First-principles data

## isolated W adatom on Cu(100) whose top layer contains Al at a fraction of 1/4
transition-state theory on r²SCAN+rVV10 results
remark: not checked against measurements; the adatom is metastable, as it's lower once it enters or rearranges the surface; probably depends on the cell's size; functionals disagree on its spin; the added element's arrangement is assumed; the prefactor is assumed, and may be tenfold off
rate per path of exchange with a surface atom (25 °C): 8.5e+06 s⁻¹